We ran r²SCAN+rVV10 on Cs4AcO4 in C2/m and found that its energy above the convex hull is 67 meV per atom, its cohesive energy is 3.89 eV per atom, its crystal density is 5.90 g cm⁻³ and its ΔHf (incl. SOC) is -1.861 eV per atom.